| formula | space group | system | theory | surface energy [J/m²] |
|---|---|---|---|---|
| Ca₃₂Ti₇MoN₃₂ (calcium titanium molybdenum nitride) | P1, no. 1 | (11̄1) face | GGA-PBEsol | 1.02 |